F⁻-assisted hydrolysis of the Si–Si bond in the silicon cluster model Si(SiH3)2(OH)-SiH3 in aqueous solution, 3 more waters included explicitly, 1 mol dm⁻³ etchant, proceeds directly with no adduct by r²SCAN-D4/SMD//B3LYP-D4 (remark: this method missed its lab check) => Gibbs energy of the reactant complex relative to the separated reactants (25 °C) 9.2 kJ/mol, Gibbs energy of the first transition state relative to the separated reactants (Si-O forms, Si-Si breaks and H transfer, 25 °C) 85.0 kJ/mol, Gibbs energy of the intermediate relative to the separated reactants (with the bond broken and a new group on the center, 25 °C) 61.5 kJ/mol, Gibbs energy of the second transition state relative to the separated reactants (H transfer, 25 °C) 55.4 kJ/mol, Gibbs energy of the product complex relative to the separated reactants (25 °C) -64.5 kJ/mol
aqueous-phase Ge–Ge cleavage reaction of Ge(GeH3)2(OH)-GeH3 (a cluster model for Ge) with HF, 3 more waters included explicitly, 1 mol dm⁻³ etchant, proceeds directly with no adduct by PBE0-D3(BJ)/SMD//B3LYP-D4 (remark: this method missed its lab check) => Gibbs energy of the reactant complex relative to the separated reactants (25 °C) 11.2 kJ/mol, Gibbs energy of the first transition state relative to the separated reactants (Ge-F forms, Ge-Ge breaks and 2 H transfers, 25 °C) 137.6 kJ/mol, Gibbs energy of the intermediate relative to the separated reactants (with the bond broken and a new group on the center, 25 °C) 130.9 kJ/mol, Gibbs energy of the product complex relative to the separated reactants (25 °C) 19.6 kJ/mol
the aqueous oxidation of the Si-Si bond of Si(SiH3)F2-SiH3 (a cluster model of silicon) by H2O2 with F⁻, 3 further explicit waters, etchant at 1 mol/L, its parts already together, multistep oxidation by ωB97M-V/SMD//B3LYP-D4 (remark: this method missed its lab check) => Gibbs energy of the reactant complex relative to the separated reactants (25 °C) 17.3 kJ/mol, Gibbs energy of the first transition state relative to the separated reactants (Si-O forms and 2 H transfers, 25 °C) 18.4 kJ/mol, Gibbs energy of the intermediate relative to the separated reactants (adduct, 25 °C) 4.2 kJ/mol, Gibbs energy of the second transition state relative to the separated reactants (Si-O forms, Si-Si breaks, O-O breaks and 3 H transfers, 25 °C) 37.6 kJ/mol, Gibbs energy of the product complex relative to the separated reactants (25 °C) -566.5 kJ/mol
ethylenediamine-assisted reaction Ge(SiH3)(OH)2-SiH3 + H2O (aq, Ge-Si cleavage, SiGe cluster model), with 3 extra explicit water molecules and 1 M etchant, via an associative route by r²SCAN-D4/SMD//B3LYP-D4 (remark: this method missed its lab check) => Gibbs energy of the reactant complex relative to the separated reactants (25 °C) 4.7 kJ/mol, Gibbs energy of the first intermediate relative to the separated reactants (adduct, 25 °C) 31.7 kJ/mol, Gibbs energy of the second transition state relative to the separated reactants (Ge-Si breaks, 25 °C) 90.9 kJ/mol, Gibbs energy of the second intermediate relative to the separated reactants (with the bond broken and a new group on the center, 25 °C) 79.4 kJ/mol, Gibbs energy of the third transition state relative to the separated reactants (H transfer, 25 °C) 73.3 kJ/mol, Gibbs energy of the product complex relative to the separated reactants (25 °C) -13.8 kJ/mol
aqueous Ge-Si scission with HF as the etching species (GeH(GeH3)2-SiH3 cluster for SiGe), 3 more waters included explicitly, 1 mol dm⁻³ etchant, proceeds directly with no adduct by ωB97M-V/C-PCM//B3LYP-D4 (remark: this method missed its lab check) => Gibbs energy of the reactant complex relative to the separated reactants (25 °C) 44.5 kJ/mol, Gibbs energy of the transition state relative to the separated reactants (Ge-F forms, Ge-Si breaks and H transfer, 25 °C) 224.0 kJ/mol, Gibbs energy of the product complex relative to the separated reactants (25 °C) 42.8 kJ/mol
the aqueous cleavage of the Si-O bond of Si(NH2)(OH)2-OSiH3 (a cluster model of silicon oxynitride) by HF, 3 further explicit waters, etchant at 1 mol/L, associative path by r²SCAN-D4/SMD//B3LYP-D4 (remark: this method missed its lab check) => Gibbs energy of the reactant complex relative to the separated reactants (25 °C) -6.9 kJ/mol, Gibbs energy of the first transition state relative to the separated reactants (Si-F forms, 25 °C) 3.4 kJ/mol, Gibbs energy of the first intermediate relative to the separated reactants (adduct, 25 °C) -45.3 kJ/mol, Gibbs energy of the second transition state relative to the separated reactants (Si-O forms, 25 °C) 0.8 kJ/mol, Gibbs energy of the second intermediate relative to the separated reactants (adduct, 25 °C) -6.8 kJ/mol, Gibbs energy of the third transition state relative to the separated reactants (3 H transfers, 25 °C) 16.8 kJ/mol
the aqueous cleavage of the Si-N bond of Si(NH2)3-NHSiH3 (a cluster model of silicon nitride) by acetic acid, 3 further explicit waters, etchant at 1 mol/L, associative path by ωB97M-V/SMD//B3LYP-D4 (remark: this method missed its lab check) => Gibbs energy of the reactant complex relative to the separated reactants (25 °C) 10.4 kJ/mol, Gibbs energy of the first transition state relative to the separated reactants (Si-O forms and H transfer, 25 °C) 35.3 kJ/mol, Gibbs energy of the first intermediate relative to the separated reactants (adduct, 25 °C) -8.5 kJ/mol, Gibbs energy of the second transition state relative to the separated reactants (2 H transfers, 25 °C) 14.9 kJ/mol, Gibbs energy of the second intermediate relative to the separated reactants (adduct, 25 °C) -41.7 kJ/mol, Gibbs energy of the third transition state relative to the separated reactants (Si-O forms, 25 °C) 5.4 kJ/mol
reaction of the F⁻ anion with Si(OH)3–SnH3 (model compound for SiGeSn) that cleaves the Si–Sn linkage in water, with 3 extra explicit water molecules and 1 M etchant, via an associative route by ωB97M-V/SMD//B3LYP-D4 (remark: this method missed its lab check) => Gibbs energy of the reactant complex relative to the separated reactants (25 °C) 17.2 kJ/mol, Gibbs energy of the first transition state relative to the separated reactants (Si-F forms, 25 °C) 31.1 kJ/mol, Gibbs energy of the first intermediate relative to the separated reactants (adduct, 25 °C) 13.1 kJ/mol, Gibbs energy of the second intermediate relative to the separated reactants (with the bond broken and a new group on the center, 25 °C) -33.8 kJ/mol, Gibbs energy of the third transition state relative to the separated reactants (H transfer, 25 °C) 3.6 kJ/mol, Gibbs energy of the product complex relative to the separated reactants (25 °C) -63.6 kJ/mol
reaction of H3O⁺(aq) with the In2O3 model cluster InF2(H2O)-OIn(OH)2(H2O) that hydrolyzes the In–O bond, hydrolysis reaction, 3 additional explicit waters, etchant concentration 1 mol/L by PBE0-D3(BJ)/SMD//B3LYP-D4 (remark: this method missed its lab check; includes the metal's uptake of water; the metal may hold too few waters; forms with a further bridge, which can be much lower, were left out) => Gibbs energy of the reactant complex relative to the separated reactants (25 °C) -77.1 kJ/mol, Gibbs energy of the transition state relative to the separated reactants (In-O breaks, 25 °C) -33.7 kJ/mol, Gibbs energy of the product complex relative to the separated reactants (25 °C) -46.2 kJ/mol
scission by aqueous HF2⁻ of the Ti–N bond in a Ti(OH)3-NH2 cluster modeling the oxidized surface of titanium nitride, pathway with the entering group first bound to the metal, at 1 M etchant with 3 more explicit waters by ωB97M-V/SMD//B3LYP-D4 (remark: this method missed its lab check; includes the metal's uptake of water; the metal may hold too few waters) => Gibbs energy of the reactant complex relative to the separated reactants (25 °C) 3.4 kJ/mol, Gibbs energy of the first transition state relative to the separated reactants (Ti-F forms, 25 °C) 11.2 kJ/mol, Gibbs energy of the first intermediate relative to the separated reactants (with the bond whole and a new group other than water on the metal, 25 °C) -36.3 kJ/mol, Gibbs energy of the second transition state relative to the separated reactants (Ti-F forms, 25 °C) -18.7 kJ/mol, Gibbs energy of the second intermediate relative to the separated reactants (with the bond whole and a new group other than water on the metal, 25 °C) -65.2 kJ/mol, Gibbs energy of the third transition state relative to the separated reactants (Ti-N breaks, 25 °C) -39.2 kJ/mol
Si–N bond cleavage in the silicon nitride cluster model SiF3-N(SiH3)2 by HF with H3PO4 in aqueous solution, with 3 extra water molecules treated explicitly, 1 mol L⁻¹ preassembled etchant, via an associative pathway by LC-ωPBE-D3(BJ)/SMD//B3LYP-D4 (remark: this method missed its lab check) => Gibbs energy of the reactant complex relative to the separated reactants (25 °C) 30.7 kJ/mol, Gibbs energy of the first transition state relative to the separated reactants (Si-F forms and H transfer, 25 °C) 33.5 kJ/mol, Gibbs energy of the first intermediate relative to the separated reactants (adduct, 25 °C) 7.7 kJ/mol, Gibbs energy of the second transition state relative to the separated reactants (2 H transfers, 25 °C) 25.3 kJ/mol, Gibbs energy of the second intermediate relative to the separated reactants (adduct, 25 °C) 4.6 kJ/mol, Gibbs energy of the third transition state relative to the separated reactants (Si-O forms, 25 °C) 15.7 kJ/mol
cleavage of the Si–H bond in the silicon cluster model Si(SiH3)(OH)2–H by HF in aqueous solution, with 3 extra explicit water molecules and 1 M etchant, via an associative route by ωB97M-V/SMD//B3LYP-D4 (remark: this method missed its lab check) => Gibbs energy of the reactant complex relative to the separated reactants (25 °C) 16.4 kJ/mol, Gibbs energy of the first transition state relative to the separated reactants (Si-F forms and H transfer, 25 °C) 51.1 kJ/mol, Gibbs energy of the intermediate relative to the separated reactants (adduct, 25 °C) 43.9 kJ/mol, Gibbs energy of the second transition state relative to the separated reactants (Si-H breaks and H transfer, 25 °C) 64.4 kJ/mol, Gibbs energy of the product complex relative to the separated reactants (25 °C) -93.6 kJ/mol
the aqueous cleavage of the Si-F bond of Si(OSiH3)3-F (a cluster model of fluorinated SiO2) by water (helped by HF), 3 further explicit waters, etchant at 1 mol/L, associative path by ωB97M-V/C-PCM//B3LYP-D4 (remark: this method missed its lab check) => Gibbs energy of the reactant complex relative to the separated reactants (25 °C) 37.5 kJ/mol, Gibbs energy of the intermediate relative to the separated reactants (adduct, 25 °C) 81.2 kJ/mol, Gibbs energy of the second transition state relative to the separated reactants (Si-F breaks, 25 °C) 94.4 kJ/mol, Gibbs energy of the product complex relative to the separated reactants (25 °C) 50.8 kJ/mol
cleavage of the Ge–H bond in the SiGe cluster model Ge(SiH3)F2–H by HF in aqueous solution, with 3 extra explicit water molecules and 1 M etchant, via an associative route by ωB97M-V/C-PCM//B3LYP-D4 (remark: this method missed its lab check) => Gibbs energy of the reactant complex relative to the separated reactants (25 °C) 16.4 kJ/mol, Gibbs energy of the first transition state relative to the separated reactants (Ge-F forms and H transfer, 25 °C) 24.7 kJ/mol, Gibbs energy of the intermediate relative to the separated reactants (adduct, 25 °C) 27.1 kJ/mol, Gibbs energy of the second transition state relative to the separated reactants (Ge-H breaks and H transfer, 25 °C) 119.8 kJ/mol, Gibbs energy of the product complex relative to the separated reactants (25 °C) -10.3 kJ/mol
the aqueous cleavage of the Si-O bond of Si(OSiH3)2F-OSiH3 (a cluster model of SiO2) by NH3, 3 further explicit waters, etchant at 1 mol/L, associative path by r²SCAN-D4/SMD//B3LYP-D4 (remark: this method missed its lab check) => Gibbs energy of the reactant complex relative to the separated reactants (25 °C) 32.5 kJ/mol, Gibbs energy of the first transition state relative to the separated reactants (Si-N forms, 25 °C) 59.7 kJ/mol, Gibbs energy of the first intermediate relative to the separated reactants (adduct, 25 °C) 25.7 kJ/mol, Gibbs energy of the second transition state relative to the separated reactants (Si-O forms, 25 °C) 58.8 kJ/mol, Gibbs energy of the second intermediate relative to the separated reactants (adduct, 25 °C) 42.2 kJ/mol, Gibbs energy of the third transition state relative to the separated reactants (3 H transfers, 25 °C) 63.6 kJ/mol
F⁻-induced Si-O bond rupture with NH4⁺ present in the SiF3-OSiH3 cluster model of SiO2 in aqueous media, with 3 extra water molecules treated explicitly, 1 mol L⁻¹ preassembled etchant, via an associative pathway by ωB97M-V/SMD//B3LYP-D4 (remark: this method missed its lab check) => Gibbs energy of the reactant complex relative to the separated reactants (25 °C) 31.3 kJ/mol, Gibbs energy of the first intermediate relative to the separated reactants (adduct, 25 °C) -29.5 kJ/mol, Gibbs energy of the second transition state relative to the separated reactants (Si-O forms, 25 °C) -13.7 kJ/mol, Gibbs energy of the second intermediate relative to the separated reactants (adduct, 25 °C) -27.7 kJ/mol, Gibbs energy of the third transition state relative to the separated reactants (3 H transfers, 25 °C) 6.9 kJ/mol, Gibbs energy of the third intermediate relative to the separated reactants (adduct, 25 °C) -6.4 kJ/mol
cleavage of the Si–Si bond in the Si cluster model Si(SiH3)F2-SiH3 by aqueous H2F3⁻, with 3 extra explicit water molecules and 1 M etchant, via an associative route by DLPNO-CCSD(T)/CBS//B3LYP-D4 plus ωB97M-V/SMD solvation (remark: this method missed its lab check) => Gibbs energy of the reactant complex relative to the separated reactants (25 °C) 20.0 kJ/mol, Gibbs energy of the first intermediate relative to the separated reactants (adduct, 25 °C) 5.2 kJ/mol, Gibbs energy of the second intermediate relative to the separated reactants (with the bond broken and a new group on the center, 25 °C) 66.2 kJ/mol, Gibbs energy of the third transition state relative to the separated reactants (Si-F forms and 3 H transfers, 25 °C) 73.0 kJ/mol, Gibbs energy of the product complex relative to the separated reactants (25 °C) -131.0 kJ/mol
aqueous cleavage of the Si-Sb bond of SiH2(OH)-SbH2 (a cluster model of antimony-doped silicon) by HF, with 3 extra explicit water molecules and 1 M etchant, via an associative route by LC-ωPBE-D3(BJ)/SMD//B3LYP-D4 (remark: this method missed its lab check) => Gibbs energy of the reactant complex relative to the separated reactants (25 °C) 20.5 kJ/mol, Gibbs energy of the first transition state relative to the separated reactants (Si-F forms and 2 H transfers, 25 °C) 52.6 kJ/mol, Gibbs energy of the first intermediate relative to the separated reactants (adduct, 25 °C) 53.3 kJ/mol, Gibbs energy of the second intermediate relative to the separated reactants (with the bond broken and a new group on the center, 25 °C) 41.4 kJ/mol, Gibbs energy of the product complex relative to the separated reactants (25 °C) -64.9 kJ/mol
aqueous-phase Ge–Ge cleavage reaction of GeH2(GeH3)-GeH3 (a cluster model for Ge) with HCl, 3 additional explicit water molecules, 1 M preassociated etchant, direct pathway without adduct formation by PBE0-D3(BJ)/SMD//B3LYP-D4 (remark: this method missed its lab check) => Gibbs energy of the reactant complex relative to the separated reactants (25 °C) 24.7 kJ/mol, Gibbs energy of the transition state relative to the separated reactants (Ge-Cl forms, Ge-Ge breaks and 2 H transfers, 25 °C) 143.9 kJ/mol, Gibbs energy of the product complex relative to the separated reactants (25 °C) 32.2 kJ/mol
aqueous oxidation of the Si-Si bond of SiH2(OH)-SiH2PH2 (a cluster model of phosphorus-doped silicon) by H2O2, with 3 extra water molecules treated explicitly, 1 mol L⁻¹ etchant, oxidation via a multistep mechanism by ωB97M-V/SMD//B3LYP-D4 (remark: this method missed its lab check) => Gibbs energy of the reactant complex relative to the separated reactants (25 °C) 26.5 kJ/mol, Gibbs energy of the first intermediate relative to the separated reactants (adduct, 25 °C) 81.5 kJ/mol, Gibbs energy of the second transition state relative to the separated reactants (2 H transfers, 25 °C) 86.8 kJ/mol, Gibbs energy of the second intermediate relative to the separated reactants (adduct, 25 °C) 41.4 kJ/mol, Gibbs energy of the third transition state relative to the separated reactants (Si-O forms, Si-Si breaks, O-O breaks and 3 H transfers, 25 °C) 92.2 kJ/mol, Gibbs energy of the product complex relative to the separated reactants (25 °C) -519.4 kJ/mol
Si–H bond-breaking reaction of the model silicon cluster Si(SiH3)2(OH)-H with OH⁻ in water, with 3 extra explicit water molecules and 1 M etchant, via an associative route by ωB97M-V/C-PCM//B3LYP-D4 (remark: this method missed its lab check) => Gibbs energy of the reactant complex relative to the separated reactants (25 °C) -16.9 kJ/mol, Gibbs energy of the first transition state relative to the separated reactants (Si-O forms, 25 °C) 32.0 kJ/mol, Gibbs energy of the intermediate relative to the separated reactants (adduct, 25 °C) 6.8 kJ/mol, Gibbs energy of the second transition state relative to the separated reactants (Si-H breaks and 2 H transfers, 25 °C) 31.4 kJ/mol, Gibbs energy of the product complex relative to the separated reactants (25 °C) -90.1 kJ/mol
aqueous cleavage of the Si-C bond of Si(OH)3-CH2OH (a cluster model of a low-k film, as made or after a plasma) by acid hydrolysis with H3O⁺, 3 extra explicit H2O, [etchant] = 1 M, dissociative mechanism by DLPNO-CCSD(T)/CBS//B3LYP-D4 plus ωB97M-V/SMD solvation (remark: this method missed its lab check; probably too high, as the hydronium must stay beside the bond) => Gibbs energy of the reactant complex relative to the separated reactants (25 °C) 29.4 kJ/mol, Gibbs energy of the first transition state relative to the separated reactants (Si-C breaks and H transfer, 25 °C) 196.3 kJ/mol, Gibbs energy of the intermediate relative to the separated reactants (with the bond broken and nothing in its place, 25 °C) 123.1 kJ/mol, Gibbs energy of the product complex relative to the separated reactants (25 °C) -83.1 kJ/mol
aqueous Ge(OH)F2-OGe(OH)3 + OH⁻ reaction (Ge–O cleavage, GeO2 cluster model), with 3 extra explicit water molecules and 1 M etchant, via an associative route by LC-ωPBE-D3(BJ)/SMD//B3LYP-D4 (remark: this method missed its lab check) => Gibbs energy of the reactant complex relative to the separated reactants (25 °C) -33.4 kJ/mol, Gibbs energy of the first intermediate relative to the separated reactants (adduct, 25 °C) -8.1 kJ/mol, Gibbs energy of the second intermediate relative to the separated reactants (adduct, 25 °C) -25.2 kJ/mol, Gibbs energy of the third intermediate relative to the separated reactants (adduct, 25 °C) -98.2 kJ/mol, Gibbs energy of the fourth transition state relative to the separated reactants (Ge-O forms, 25 °C) -57.5 kJ/mol, Gibbs energy of the fourth intermediate relative to the separated reactants (adduct, 25 °C) -69.8 kJ/mol
AlN etching by aqueous HF2⁻ plus NH4⁺ (cluster Al(OH)2(H2O)-NHAl(OH)2(H2O), Al-N bond broken), extra explicit H2O: 3, etchant: 1 mol/L, preassociated, pathway: metal binds incoming ligand first by ωB97M-V/C-PCM//B3LYP-D4 (remark: this method missed its lab check; includes the metal's uptake of water; the metal may hold too few waters; forms with a further bridge, which can be much lower, were left out) => Gibbs energy of the reactant complex relative to the separated reactants (25 °C) -5.8 kJ/mol, Gibbs energy of the first transition state relative to the separated reactants (Al-F forms and H transfer, 25 °C) 23.0 kJ/mol, Gibbs energy of the first intermediate relative to the separated reactants (with the bond whole and a new group other than water on the metal, 25 °C) -36.6 kJ/mol, Gibbs energy of the second transition state relative to the separated reactants (Al-F forms, 25 °C) -16.4 kJ/mol, Gibbs energy of the second intermediate relative to the separated reactants (with the bond whole and a new group other than water on the metal, 25 °C) -72.3 kJ/mol, Gibbs energy of the third transition state relative to the separated reactants (Al-N breaks, 25 °C) -39.6 kJ/mol